Calculated properties

Q: What does r²SCAN give for Zn3S2Cl2 [Cm]?
A: The energy above competing phases is 63 meV/atom.